Simulation summary

Crystal, Space group, Theory, Remark, Formation energy [eV/atom]
Al4 Rh3 Ru1, #123, DFT (LDA), doubtful: it includes the strain energy of another functional's geometry, -1.0